DFT results

orthorhombic CrCl2I [Cmcm] by rVV10 (remark: not the ground state; doubtful) → hole mass (harmonic mean over directions) 2.934 m_e
cubic ZrPtPdIn [F-43m], neutral palladium vacancy, 32-atom supercell, elemental reference states by DFT (PBEsol) → formation energy 1.01 eV
monoclinic Sr2Mg2ZnAu3Ga4 [Cm] by MACE-MPA-0 (machine-learned potential) → transverse speed of sound in a polycrystal 1.941 km/s, elastic Debye temperature 231.1 K
BaSrAgB2S6 [Cm] by r2SCAN meta-GGA → formation energy -1.18 eV/atom
V2GaC [P63/mmc], S substituting for C, 1 in 8 by r2SCAN meta-GGA → substitution energy 1.47 eV
trigonal B6N3P2As [P3m1] by DFT-LDA → density of states within about 0.4 eV of the Fermi level 0.044 states/eV per atom
orthorhombic LaYNiCu [Amm2], (110)-oriented surface, thickness t = 8.5 Å by r2SCAN+rVV10 → surface energy 1.10 J/m2
YRh2GaSi [P4/nmm], neutral Y vacancy, 30-atom cell by r2SCAN meta-GGA → mean outward shift of the defect site's first shell of neighbours -0.019 Å, largest shift of a host atom 0.153 Å
trigonal Sc2Pd3Al [P-3m1], (10-10)-oriented surface, thickness t = 11.7 Å by HSE06 hybrid DFT → calculated band gap 0.00 eV
BaIrSbO6 [P312], neutral H interstitial, 27-atom cell by HSE06 hybrid DFT → calculated widest gap near the Fermi level 1.356 eV, calculated gap between filled and empty levels 1.038 eV, net spin moment of the cell 5 μB, largest spin moment on one atom 1.220 μB
HfTaS2Se2, two-dimensional crystal by HSE06 hybrid DFT (remark: doubtful) → work function 4.87 eV
tetragonal Rb2MgCl2Br2 [I4/mmm], (100)-oriented surface, thickness t = 12.5 Å by HSE06 hybrid DFT → mean distance to the nearest neighbour 2.808 Å, distance between the film's outermost nuclei 10.30 Å, shortest distance between two atoms 2.437 Å